LDA predicts that L12 AgPt3 [Pm-3m] (uniaxial strain ε = -1.6% along [001]) (remark: without LO-TO splitting) has a highest phonon wavenumber at q = 0 (without LO–TO splitting) of 223 cm^-1.
When MgTe (phase not stated) is measured, the zone-centre TO phonon is 235 cm⁻¹ (300 K, Raman spectroscopy). GGA-PBEsol gives zinc-blende MgTe (remark: without LO-TO splitting) a highest phonon wavenumber at q = 0 (without LO–TO splitting) of 238 cm^-1.
r²SCAN gives CuIr2Ba [R3m] (ε_biax = -3.6% in the (0001) plane) (remark: without LO-TO splitting) a highest phonon wavenumber at q = 0 (without LO–TO splitting) of 241 cm^-1.
GAM predicts that TaAlPb2O6 [Fm-3m] (P = 1.5 GPa) (remark: without LO-TO splitting) has a highest phonon wavenumber at q = 0 (without LO–TO splitting) of 774 cm^-1.
HSE predicts that Mo3TiB4 [Pmm2] (remark: without LO-TO splitting) has a highest phonon wavenumber at q = 0 (without LO–TO splitting) of 697 cm^-1.
r²SCAN predicts that ordered Sn0.5Si0.5O2 [Cmmm] (uniaxial strain ε = +2% along [001]) (remark: without LO-TO splitting) has a highest phonon wavenumber at q = 0 (without LO–TO splitting) of 854 cm^-1.
r²SCAN predicts that Ruddlesden-Popper SnBa2O4 (uniaxial strain ε = +3% along [100]) (remark: without LO-TO splitting) has a highest phonon wavenumber at q = 0 (without LO–TO splitting) of 627 cm^-1.
rVV10 gives Li2TeIBr5 [Cm] (+1% uniaxial strain along [100]) (remark: without LO-TO splitting) a highest phonon wavenumber at q = 0 (without LO–TO splitting) of 262 cm^-1.
PET-OMat-S (machine-learned potential) gives Ge4As7N [R3] (remark: without LO-TO splitting) a highest phonon wavenumber at q = 0 (without LO–TO splitting) of 491 cm^-1.
GGA-PBEsol predicts that AsGa2Al2N5 [R3m] (remark: without LO-TO splitting) has a highest phonon wavenumber at q = 0 (without LO–TO splitting) of 708 cm^-1.
SevenNet-l3i5 (machine-learned potential) predicts that ordered In0.25Al0.75Bi [P3m1] (using the InAl3Sb4 cell parameters) (remark: without LO-TO splitting) has a highest phonon wavenumber at q = 0 (without LO–TO splitting) of 264 cm^-1.
GGA-PBEsol predicts that CuZr2Ge [P4/mmm] (using the Ti2CuGe cell parameters) (remark: without LO-TO splitting) has a highest phonon wavenumber at q = 0 (without LO–TO splitting) of 322 cm^-1.